Computed values

SevenNet-0 (machine-learned potential) gives ZnZrF6 (P-31c) a Hill-averaged shear modulus G_H of 25.16 GPa, a polycrystalline Young's modulus (Hill) of 57.33 GPa, a C11 of 46.37 GPa, a C12 of 6.41 GPa, a C13 of 16.66 GPa and a C33 of 78.96 GPa. MS1 predicts that ZrNa2SeO6 (R-3) (biaxially strained by +2% in the (0001) plane) has an average volume per atom of 11.5 A^3/atom. DFT-LDA gives InAlSe2 (Cm) (remark: doubtful: it includes the strain energy of another functional's geometry) an E_form of -0.60 eV/atom. DFT (PBEsol) predicts that Sn2ScLa2 (Immm) has a DOS within ~0.2 eV of E_F of 0.988 states/eV per atom, a Hill-averaged shear modulus G_H of 36.95 GPa, a polycrystalline Young's modulus (Hill) of 92.46 GPa, a polycrystalline Poisson's ratio ν (Hill average) of 0.251, a polycrystalline longitudinal sound velocity of 4.196 km/s and a v_t (polycrystal) of 2.419 km/s. r2SCAN meta-GGA gives CoPt2Fe (Pmmm) a theoretical E_gap of 0.00 eV. r2SCAN meta-GGA predicts that MgSc2ZrO6 (R3) (remark: doubtful) has a hole eff. mass (directional harmonic avg.) of 2.919 m_0. HSE06 hybrid DFT gives Al5Nb (R32) an E_form of -0.29 eV/atom. HSE06 hybrid DFT predicts that NiCu3Ti12 (I4/mmm) (+2% [110] uniaxial strain, lateral dimensions fixed) has a theoretical E_gap of 0.00 eV.